First-principles data

Formula	System	Functional	Remark	Result
the aqueous cleavage of the Si-N bond of SiF3-N(SiH3)2 (a cluster model of silicon nitride) by F⁻	1 further explicit water, etchant at 1 mol/L, associative path	LC-ωPBE-D3(BJ)/SMD//B3LYP-D4	this method missed its lab check; with so few waters the separated reactants lie too high, so the etchant seems too reactive	G_rel of the 4th TS (Si–N bond-breaking step, 25 °C, separated reactants as reference) -57.4 kJ mol⁻¹; relative Gibbs energy of the post-reaction complex (25 °C, separated reactants as zero) -84.2 kJ mol⁻¹
the aqueous cleavage of the Ta-O bond of TaO(OH)2-OTaO(OH)2 (a cluster model of Ta2O5) by HF2⁻	6 further explicit waters, etchant at 1 mol/L, a path on which the metal first binds the new group	ωB97M-V/SMD//B3LYP-D4	this method missed its lab check; no saddle was found, so a constrained structure stands in for it; includes the metal's uptake of water; the metal may hold too few waters; forms with a further bridge, which can be much lower, were left out	G_rel of the 4th TS (Ta–O bond-breaking step, 25 °C, separated reactants as reference) -104.2 kJ mol⁻¹
the aqueous cleavage of the Si-O bond of Si(C6H5)(OH)2-OSiH3 (a cluster model of a low-k film or a silane's monolayer) by HF with H3O⁺	3 further explicit waters, etchant at 1 mol/L, its parts already together, associative path	ωB97M-V/C-PCM//B3LYP-D4	this method missed its lab check; in ωB97M-V/SMD it lies below a neighboring minimum, so is no barrier from that side	G_rel of the 4th TS (Si–O bond-breaking step, 25 °C, separated reactants as reference) 35.2 kJ mol⁻¹
Ge–O scission reaction between H3PO4 and a water-solvated germanium silicate cluster (GeF3-OSi(OH)3)	3 further explicit waters, etchant at 1 mol/L, associative path	ωB97M-V/C-PCM//B3LYP-D4	this method missed its lab check; in ωB97M-V/SMD it lies below a neighboring minimum, so is no barrier from that side	ΔG‡ of TS4 (H transfer) measured from the separated reactants at 25 °C -48.2 kJ mol⁻¹; G_rel (TS5, H transfer, 25 °C, zero at separated reactants) -40.3 kJ mol⁻¹
H3PO4-assisted hydrolysis of the B-O bond in B(OH)F-OSi(OH)3 (a borosilicate glass cluster model) in aqueous solution	3 further explicit waters, etchant at 1 mol/L, associative path	r²SCAN-D4/SMD//B3LYP-D4	this method missed its lab check; no saddle was found, so a constrained structure stands in for it	G_rel of the 4th TS (B–O bond-breaking step, 25 °C, separated reactants as reference) 32.2 kJ mol⁻¹
the aqueous cleavage of the Si-N bond of Si(NHSiH3)2(NH2)-NHSiH3 (a cluster model of silicon nitride) by water (helped by NH3)	3 further explicit waters, etchant at 1 mol/L, associative path	PBE0-D3(BJ)/SMD//B3LYP-D4	this method missed its lab check; in ωB97M-V/SMD it lies below a neighboring minimum, so is no barrier from that side	ΔG‡ of TS4 (H transfer) measured from the separated reactants at 25 °C 52.4 kJ mol⁻¹
aqueous scission of the silicon–nitrogen bond in Si(NH2)3-N(CH3)SiH3 (a molecular model for SiCN) by HF in the presence of H3O⁺	3 further explicit waters, etchant at 1 mol/L, its parts already together, associative path	r²SCAN-D4/SMD//B3LYP-D4	this method missed its lab check	ΔG (separated reactants → TS4, Si–F bond forms, T = 25 °C) -80.3 kJ mol⁻¹; free energy of the adduct INT4 relative to the isolated reactants at 25 °C -153.7 kJ mol⁻¹; ΔG(TS6) vs. separated reactants, H transfer, T = 25 °C -127.7 kJ mol⁻¹; relative Gibbs energy of adduct IM6 at 25 °C (separated reactants = 0) -129.9 kJ mol⁻¹; relative Gibbs energy of transition state 7 (separated reactants = 0), Si–N bond cleavage, 25 °C -110.9 kJ mol⁻¹
aqueous scission of the silicon–oxygen bond in SiF3-OSi(OH)2F (a molecular model for SiO2) by HF in the presence of H3O⁺	3 further explicit waters, etchant at 1 mol/L, its parts already together, associative path	LC-ωPBE-D3(BJ)/SMD//B3LYP-D4	this method missed its lab check	G_rel of the 4th TS (Si–O bond-breaking step, 25 °C, separated reactants as reference) 38.3 kJ mol⁻¹; relative Gibbs energy of the post-reaction complex (25 °C, separated reactants as zero) 31.6 kJ mol⁻¹
cleavage of the Si–N bond of the silicon nitride cluster model Si(NH2)3-NH2 by H3PO4 in aqueous solution	4 further explicit waters, etchant at 1 mol/L, associative path	r²SCAN-D4/SMD//B3LYP-D4	this method missed its lab check	ΔG (separated reactants → TS4, Si–O bond forms, T = 25 °C) -40.5 kJ mol⁻¹; free energy of the adduct INT4 relative to the isolated reactants at 25 °C -108.5 kJ mol⁻¹; G_rel (TS5, H transfer, 25 °C, zero at separated reactants) -80.3 kJ mol⁻¹; G(fifth intermediate, adduct) − G(separated reactants) at 25 °C -138.1 kJ mol⁻¹; Gibbs free energy of TS6 (Si-N bond cleavage) relative to the separated reactants at 25 °C -87.5 kJ mol⁻¹; relative Gibbs energy of the post-reaction complex (25 °C, separated reactants as zero) -149.6 kJ mol⁻¹
aqueous-phase Si–O bond cleavage of Si(NH2)2(OH)–OSiH3 (silicon oxynitride cluster) by HF alongside H3PO4	3 further explicit waters, etchant at 1 mol/L, its parts already together, associative path	ωB97M-V/SMD//B3LYP-D4	this method missed its lab check; in ωB97M-V/SMD it lies below a neighboring minimum, so is no barrier from that side	ΔG‡ of TS4 (H transfer) measured from the separated reactants at 25 °C -75.2 kJ mol⁻¹; G_rel (TS5, H transfer, 25 °C, zero at separated reactants) -69.0 kJ mol⁻¹
solution-phase hydrolysis, assisted by acetic acid, of the Si-N bond of SiF3-N(SiH3)2 as a cluster model of silicon nitride	3 further explicit waters, etchant at 1 mol/L, associative path	ωB97M-V/C-PCM//B3LYP-D4	this method missed its lab check	G_rel of the 4th TS (Si–N bond-breaking step, 25 °C, separated reactants as reference) 19.5 kJ mol⁻¹; relative Gibbs energy of the post-reaction complex (25 °C, separated reactants as zero) -3.3 kJ mol⁻¹